Simulation summary

surface reaction H₂(ads) + Br(ads) → HBr(ads) + H(ads) on Mo(110) bearing 3.6 preadsorbed Br per nm², surface cell area 1.12 nm² / rev-vdW-DF2 (remark: this method missed its lab check on clean surfaces' barriers; no saddle was found on the path) / energy of the proposed path's top above the separately adsorbed reactants: 1.85 eV / energy of the proposed path's top above the separately adsorbed products: 0.51 eV
surface reaction ZnBr(ads) + H(ads) → Zn(ads) + HBr(ads) on W(110) / RPBE//rev-vdW-DF2 (remark: a lower path, on which other bonds change too, may exist; no saddle, and the path may rise further; the top lies below the separated reactants or products) / energy of the proposed path's top above the separately adsorbed reactants: 1.89 eV
reaction Ru(EtCp)(dmpd)* + O* → Ru(cyclo[C(CHCH3)CHCHCHCH])(dmpd)* + OH* on Ru(0001) precovered with 5.0 O per nm², 1.59 nm² cell, dmpd: 2,4-dimethylpentadienyl / rev-vdW-DF2 (remark: this method missed its lab check on clean surfaces' barriers; no saddle, and the path may rise further) / energy of the proposed path's top above the separately adsorbed reactants: 1.36 eV
reaction TiCl* + H* → Ti* + HCl* on Si-terminated TiSi(210) (axes b < c < a) / optB88-vdW//rev-vdW-DF2 (remark: the same calculation in rev-vdW-DF2 missed its lab check; no saddle was found on the path) / energy of the proposed path's top above the separately adsorbed reactants: 2.48 eV